OH adsorbed on Mo(111) (slab cell with a surface area of 1.2 nm²) was studied in RPBE//rev-vdW-DF2 (remark: at best metastable in rev-vdW-DF2), where its ΔE_f per adsorbate at 13.3 nm^-2 vs. H2O(g) and H2(g), mean equals -0.62 eV.

Within r²SCAN+rVV10//rev-vdW-DF2, an adlayer of Me-amd on Ni/Si-terminated NiSi(010) (axes b < a < c) (1.73 nm² cell, Me-amd: N,N'-dimethylacetamidinate) (remark: not checked against measurements; a forced packing, past saturation) is found to have a ΔE_f per adsorbate at θ = 4.0 nm⁻² (ref. CH4(g), NH3(g), H2(g)) of 3.64 eV.

Within RPBE//rev-vdW-DF2, O/Ni(111) adlayer system with atomic O (slab cell with a surface area of 0.85 nm²) (remark: not checked against measurements) is found to have an average formation energy per adsorbate at a coverage of 1.2 nm⁻², relative to gas-phase O2 of -2.00 eV, an average formation energy per adsorbate at a coverage of 4.7 nm⁻², relative to gas-phase O2 of -1.98 eV, an average formation energy per adsorbate at a coverage of 7.1 nm⁻², relative to gas-phase O2 of -1.75 eV, an average formation energy per adsorbate at a coverage of 9.4 nm⁻², relative to gas-phase O2 of -1.60 eV, an average formation energy per adsorbate at a coverage of 10.6 nm⁻², relative to gas-phase O2 of -1.43 eV and an average formation energy per adsorbate at a coverage of 11.8 nm⁻², relative to gas-phase O2 of -1.32 eV.

an adlayer of Cp on Si-terminated C54-TiSi2(111) (slab cell with a surface area of 1.82 nm²) was studied in r²SCAN+rVV10//rev-vdW-DF2 (remark: not checked against measurements; the surface itself rearranges; at best metastable in rev-vdW-DF2), where its ΔE_f per adsorbate at 5.5 nm^-2 vs. CH4(g) and H2(g), mean equals 6.94 eV.

NH adsorbed on Ru(10-15) (slab cell with a surface area of 1.35 nm²) was studied in optB88-vdW//rev-vdW-DF2 (remark: at best metastable in rev-vdW-DF2), where its ΔE_f per adsorbate at 15.5 nm^-2 vs. NH3(g) and H2(g), mean equals 0.18 eV.

an adlayer of atomic I on Si-terminated CoSi2(111) (1.12 nm² cell) was studied in r²SCAN+rVV10//rev-vdW-DF2 (remark: not checked against measurements), where its average formation energy per adsorbate at a coverage of 0.9 nm⁻², relative to gas-phase I2 equals -1.60 eV, its average formation energy per adsorbate at a coverage of 1.8 nm⁻², relative to gas-phase I2 equals -1.60 eV, its average formation energy per adsorbate at a coverage of 2.7 nm⁻², relative to gas-phase I2 equals -1.60 eV, its average formation energy per adsorbate at a coverage of 3.6 nm⁻², relative to gas-phase I2 equals -1.60 eV, its average formation energy per adsorbate at a coverage of 4.5 nm⁻², relative to gas-phase I2 equals -1.58 eV and its average formation energy per adsorbate at a coverage of 5.4 nm⁻², relative to gas-phase I2 equals -1.52 eV.

Within optB88-vdW//rev-vdW-DF2, an adsorbed layer of nitrogen atoms on ScSi(010) (Sc/Si-terminated, unit cell with c < a < b) (slab cell with a surface area of 1.16 nm²) (remark: not checked against measurements; the surface itself rearranges; lies above a mixture of thinner and denser layers in rev-vdW-DF2; the thin slab's top layer has slid) is found to have an average formation energy per adsorbate at a coverage of 12.0 nm⁻², relative to gas-phase N2 of -1.39 eV.

an adlayer of iPr-amd on Co/Si-terminated CoSi(100) (1.56 nm² cell, iPr-amd: N,N'-diisopropylacetamidinate) was studied in RPBE//rev-vdW-DF2 (remark: not checked against measurements), where its ΔE_f per adsorbate at θ = 0.6 nm⁻² (ref. CH4(g), NH3(g), H2(g)) equals 7.95 eV, its ΔE_f per adsorbate at θ = 1.3 nm⁻² (ref. CH4(g), NH3(g), H2(g)) equals 8.08 eV and its ΔE_f per adsorbate at θ = 1.9 nm⁻² (ref. CH4(g), NH3(g), H2(g)) equals 8.89 eV.

Within optB88-vdW//rev-vdW-DF2, atomic F adlayer on Si/Ti-terminated Ti5Si3(0001) (slab cell with a surface area of 1.44 nm²) (remark: not checked against measurements; the surface itself rearranges; its magnetic state may differ from rev-vdW-DF2's) is found to have an average formation energy per adsorbate at a coverage of 14.6 nm⁻², relative to gas-phase F2 of -4.03 eV.

Within r²SCAN+rVV10//rev-vdW-DF2, NH adsorbed on Al-terminated θ-CuAl2(001) (slab cell with a surface area of 1.46 nm²) (remark: not checked against measurements; the surface itself rearranges) is found to have a ΔE_f per adsorbate at 10.9 nm^-2 vs. NH3(g) and H2(g), mean of -1.22 eV, a ΔE_f per adsorbate at 11.6 nm^-2 vs. NH3(g) and H2(g), mean of -1.14 eV and a ΔE_f per adsorbate at 13.0 nm^-2 vs. NH3(g) and H2(g), mean of -0.95 eV.

Si-terminated NbSi2(10-12) with an adlayer of Br atoms (slab cell with a surface area of 1.53 nm²) was studied in rev-vdW-DF2 (remark: not checked against measurements; the surface itself rearranges; may be far too high, as forms that rebuild the surface were set aside), where its average formation energy per adsorbate at a coverage of 10.4 nm⁻², relative to gas-phase Br2 equals -1.36 eV.

the NH* adlayer on hexagonal MoSi2(10-11) (Si termination) (slab cell with a surface area of 1.07 nm²) was studied in r²SCAN+rVV10//rev-vdW-DF2 (remark: not checked against measurements; the surface itself rearranges; at best metastable in rev-vdW-DF2), where its ΔE_f per adsorbate at 18.7 nm^-2 vs. NH3(g) and H2(g), mean equals -0.21 eV.

Within rev-vdW-DF2, homoatomic Ir adatoms on the iridium (111) surface (slab cell with a surface area of 1.03 nm²) (remark: not checked against measurements; lies above a mixture of thinner and denser layers in rev-vdW-DF2) is found to have an average formation energy per adsorbed species at 3.9 per square nanometre, referred to solid iridium of 1.12 eV, an average formation energy per adsorbed species at 5.8 per square nanometre, referred to solid iridium of 0.92 eV, an average formation energy per adsorbed species at 7.8 per square nanometre, referred to solid iridium of 0.67 eV, an average formation energy per adsorbed species at 9.7 per square nanometre, referred to solid iridium of 0.53 eV, an average formation energy per adsorbed species at 11.6 per square nanometre, referred to solid iridium of 0.34 eV and an average formation energy per adsorbed species at 13.6 per square nanometre, referred to solid iridium of 0.19 eV.

Within r²SCAN+rVV10//rev-vdW-DF2, an adlayer of Me-amd on Ni-terminated δ-Ni2Si(100) (axes b < a < c) (1.05 nm² cell, Me-amd: N,N'-dimethylacetamidinate) (remark: not checked against measurements) is found to have a ΔE_f per adsorbate at θ = 1.0 nm⁻² (ref. CH4(g), NH3(g), H2(g)) of 3.30 eV, a ΔE_f per adsorbate at θ = 1.9 nm⁻² (ref. CH4(g), NH3(g), H2(g)) of 3.29 eV, a ΔE_f per adsorbate at θ = 2.9 nm⁻² (ref. CH4(g), NH3(g), H2(g)) of 3.26 eV and a ΔE_f per adsorbate at θ = 3.8 nm⁻² (ref. CH4(g), NH3(g), H2(g)) of 3.45 eV.

Within rev-vdW-DF2, an adlayer of SiH3 on Rh(211) (1.07 nm² cell) (remark: at best metastable in rev-vdW-DF2) is found to have a ΔE_f per adsorbate at 0.9 nm^-2 vs. SiH4(g) and H2(g), mean of -2.49 eV.

atomic C adlayer on Hf/N-terminated HfN(100) (slab cell with a surface area of 1.03 nm²) was studied in optB88-vdW//rev-vdW-DF2 (remark: not checked against measurements; the surface itself rearranges; the program warned about an electronic state), where its ΔE_f per adsorbate at 7.8 nm^-2 vs. CH4(g) and H2(g), mean equals 2.83 eV and its ΔE_f per adsorbate at 9.7 nm^-2 vs. CH4(g) and H2(g), mean equals 3.02 eV.

OH(ads) on TiN(100), mixed N–Ti termination (slab cell with a surface area of 1.07 nm²) was studied in rev-vdW-DF2 (remark: not checked against measurements), where its ΔE_f per adsorbate at 0.9 nm^-2 vs. H2O(g) and H2(g), mean equals -0.93 eV, its ΔE_f per adsorbate at 3.7 nm^-2 vs. H2O(g) and H2(g), mean equals -1.08 eV, its ΔE_f per adsorbate at 5.6 nm^-2 vs. H2O(g) and H2(g), mean equals -1.06 eV, its ΔE_f per adsorbate at 7.5 nm^-2 vs. H2O(g) and H2(g), mean equals -1.04 eV, its ΔE_f per adsorbate at 9.3 nm^-2 vs. H2O(g) and H2(g), mean equals -1.03 eV and its ΔE_f per adsorbate at 11.2 nm^-2 vs. H2O(g) and H2(g), mean equals -1.00 eV.

Within RPBE//rev-vdW-DF2, an adlayer of Me-amd on Si-terminated NiSi2(111) (1.54 nm² cell, Me-amd: N,N'-dimethylacetamidinate) (remark: not checked against measurements; at best metastable in rev-vdW-DF2; a forced packing, past saturation) is found to have a ΔE_f per adsorbate at θ = 4.6 nm⁻² (ref. CH4(g), NH3(g), H2(g)) of 6.76 eV.

an adlayer of atomic N on N-terminated ε-TaN(10-11) (slab cell with a surface area of 1.12 nm²) was studied in RPBE//rev-vdW-DF2 (remark: not checked against measurements; the surface itself rearranges), where its average formation energy per adsorbate at a coverage of 7.1 nm⁻², relative to gas-phase N2 equals -0.10 eV and its average formation energy per adsorbate at a coverage of 10.7 nm⁻², relative to gas-phase N2 equals 0.58 eV.

an adlayer of NH2 on Si-terminated MnP-type RhSi(011) (axes b < a < c) (1.58 nm² cell) was studied in RPBE//rev-vdW-DF2 (remark: not checked against measurements; the surface itself rearranges; at best metastable in rev-vdW-DF2; may be far too high, as forms that rebuild the surface were set aside), where its ΔE_f per adsorbate at 15.2 nm^-2 vs. NH3(g) and H2(g), mean equals 0.61 eV.

an adlayer of atomic O on Cu(111) (0.9 nm² cell) was studied in rev-vdW-DF2 (remark: the surface itself rearranges; at best metastable in rev-vdW-DF2), where its average formation energy per adsorbate at a coverage of 8.9 nm⁻², relative to gas-phase O2 equals -1.48 eV.

an adlayer of atomic N on Mo/N-terminated β-Mo2N(001) (slab cell with a surface area of 1.08 nm²) was studied in optB88-vdW//rev-vdW-DF2 (remark: not checked against measurements; lies above a mixture of thinner and denser layers in rev-vdW-DF2), where its average formation energy per adsorbate at a coverage of 3.7 nm⁻², relative to gas-phase N2 equals -1.18 eV.

Within r²SCAN+rVV10//rev-vdW-DF2, an adlayer of Cp on Ru/Si-terminated CsCl-type RuSi(110) (slab cell with a surface area of 0.97 nm²) (remark: not checked against measurements) is found to have a ΔE_f per adsorbate at 1.0 nm^-2 vs. CH4(g) and H2(g), mean of 5.81 eV, a ΔE_f per adsorbate at 2.1 nm^-2 vs. CH4(g) and H2(g), mean of 5.74 eV, a ΔE_f per adsorbate at 3.1 nm^-2 vs. CH4(g) and H2(g), mean of 6.04 eV and a ΔE_f per adsorbate at 4.1 nm^-2 vs. CH4(g) and H2(g), mean of 6.20 eV.

Within rev-vdW-DF2, an overlayer of N(CH3)2 on Si-terminated HfSi(210) (b < c < a setting) (slab cell with a surface area of 1.07 nm²) (remark: not checked against measurements; the surface itself rearranges; a forced packing, past saturation) is found to have a ΔE_f per adsorbate at θ = 7.5 nm⁻² (ref. CH4(g), NH3(g), H2(g)) of 2.51 eV.

Within RPBE//rev-vdW-DF2, an adlayer of CH3C on Co(0001) (0.85 nm² cell) (remark: not checked against measurements) is found to have a ΔE_f per adsorbate at 1.2 nm^-2 vs. CH4(g) and H2(g), mean of 2.09 eV, a ΔE_f per adsorbate at 3.5 nm^-2 vs. CH4(g) and H2(g), mean of 2.13 eV, a ΔE_f per adsorbate at 4.7 nm^-2 vs. CH4(g) and H2(g), mean of 2.16 eV, a ΔE_f per adsorbate at 5.9 nm^-2 vs. CH4(g) and H2(g), mean of 2.19 eV, a ΔE_f per adsorbate at 7.1 nm^-2 vs. CH4(g) and H2(g), mean of 2.22 eV and a ΔE_f per adsorbate at 8.2 nm^-2 vs. CH4(g) and H2(g), mean of 2.32 eV.

Within r²SCAN+rVV10//rev-vdW-DF2, an adlayer of TaCp on Al-terminated Al3Ta(110) (slab cell with a surface area of 1.4 nm²) (remark: not checked against measurements; a forced packing, past saturation) is found to have an integral formation energy per adsorbate at 5.0 nm⁻², Ta(s)/CH4(g)/H2(g) references of 6.67 eV.

Al-terminated NiAl(100) with an adlayer of C atoms (slab cell with a surface area of 1.0 nm²) was studied in r²SCAN+rVV10//rev-vdW-DF2 (remark: not checked against measurements; the surface itself rearranges; at best metastable in rev-vdW-DF2), where its ΔE_f per adsorbate at 10.0 nm^-2 vs. CH4(g) and H2(g), mean equals 2.06 eV.

an adlayer of atomic O on Si-terminated TaSi2(10-12) (1.53 nm² cell) was studied in optB88-vdW//rev-vdW-DF2 (remark: not checked against measurements; the surface itself rearranges), where its average formation energy per adsorbate at a coverage of 13.8 nm⁻², relative to gas-phase O2 equals -3.94 eV and its average formation energy per adsorbate at a coverage of 15.7 nm⁻², relative to gas-phase O2 equals -3.89 eV.

Within r²SCAN+rVV10//rev-vdW-DF2, an adlayer of CHC on Al-terminated Al3Ti(110) (1.4 nm² cell) (remark: not checked against measurements; the surface itself rearranges) is found to have a ΔE_f per adsorbate at 4.3 nm^-2 vs. CH4(g) and H2(g), mean of 3.18 eV, a ΔE_f per adsorbate at 5.0 nm^-2 vs. CH4(g) and H2(g), mean of 3.20 eV, a ΔE_f per adsorbate at 5.7 nm^-2 vs. CH4(g) and H2(g), mean of 3.29 eV and a ΔE_f per adsorbate at 7.1 nm^-2 vs. CH4(g) and H2(g), mean of 3.38 eV.

Within r²SCAN+rVV10//rev-vdW-DF2, an adlayer of atomic Br on Si-terminated Mo3Si(110) (1.35 nm² cell) (remark: not checked against measurements) is found to have an average formation energy per adsorbate at a coverage of 0.7 nm⁻², relative to gas-phase Br2 of -1.80 eV, an average formation energy per adsorbate at a coverage of 3.0 nm⁻², relative to gas-phase Br2 of -1.84 eV, an average formation energy per adsorbate at a coverage of 4.4 nm⁻², relative to gas-phase Br2 of -1.85 eV, an average formation energy per adsorbate at a coverage of 5.9 nm⁻², relative to gas-phase Br2 of -1.88 eV, an average formation energy per adsorbate at a coverage of 7.4 nm⁻², relative to gas-phase Br2 of -1.77 eV and an average formation energy per adsorbate at a coverage of 8.9 nm⁻², relative to gas-phase Br2 of -1.60 eV.

Within r²SCAN+rVV10//rev-vdW-DF2, Cl/W(110) adlayer system with atomic Cl (slab cell with a surface area of 1.14 nm²) is found to have an average formation energy per adsorbate at a coverage of 0.9 nm⁻², relative to gas-phase Cl2 of -3.14 eV, an average formation energy per adsorbate at a coverage of 3.5 nm⁻², relative to gas-phase Cl2 of -3.16 eV, an average formation energy per adsorbate at a coverage of 5.3 nm⁻², relative to gas-phase Cl2 of -3.10 eV, an average formation energy per adsorbate at a coverage of 7.0 nm⁻², relative to gas-phase Cl2 of -2.94 eV, an average formation energy per adsorbate at a coverage of 8.8 nm⁻², relative to gas-phase Cl2 of -2.83 eV and an average formation energy per adsorbate at a coverage of 10.5 nm⁻², relative to gas-phase Cl2 of -2.69 eV.

Within r²SCAN+rVV10//rev-vdW-DF2, an adlayer of Al(CH3) on Al/Co-terminated CoAl(110) (0.91 nm² cell) (remark: not checked against measurements; at best metastable in rev-vdW-DF2; a forced packing, past saturation; the slab's lower magnetic state isn't used) is found to have an integral formation energy per adsorbate at 11.0 nm⁻², Al(s)/CH4(g)/H2(g) references of -0.14 eV.